AgAsBiLiO6 in R3, No. 146 by SevenNet-0 (machine-learned potential) (remark: doubtful: the cell and its end members may not have kept one structure) -> ΔE_mix vs. C2 Ag2BiAsO6 and C2 Li2BiAsO6 11.66 meV/atom